DFT results

- Si [Fd-3m, No. 227], substitutional Al on the Si site at the 90° Shockley partial dislocation, Burgers vector 1/6⟨112⟩, line along ⟨110⟩, glide plane (111), core structure: glide set, with the single-period reconstruction, one defect per 15.4 Å of line: HSE06 on r2SCAN geometries (remark: the same calculation in r2SCAN missed its lab check) defect–dislocation interaction energy at defect charge q = -1, with attraction counted as positive 0.48 eV